Computed values

With rev-vdW-DF2, we obtain for a single substitutional Nb impurity in the surface plane of Ti(0001) (remark: magnetic, but relaxed without spin) a height h of Nb above the top atoms of the bare surface of -0.25 Å, a Nb off-centering distance of 0.25 Å, a minimum Nb–Ti interatomic distance of 2.66 Å, a Bader net atomic charge Q(Nb) of -1.19 e and a maximum atomic displacement d_max in the host of 0.14 Å.